Computed values

CuF adsorbed on Cu(111) | r²SCAN+rVV10//rev-vdW-DF2 (remark: the same calculation in rev-vdW-DF2 missed its lab check on binding energies) | Gibbs adsorption energy within the harmonic approximation at 200 °C and 10 Pa: -1.75 eV | Gibbs adsorption energy within the harmonic approximation at 300 °C and 10 Pa: -1.52 eV | Gibbs adsorption energy within the harmonic approximation at 400 °C and 10 Pa: -1.29 eV
EtSH adsorbed on Si(111), with one H on each top Si atom, molecular adsorbate, areal density 0.87 nm⁻² | r²SCAN+rVV10 (remark: not checked against measurements) | adsorption energy, negative when adsorption is favourable: -0.25 eV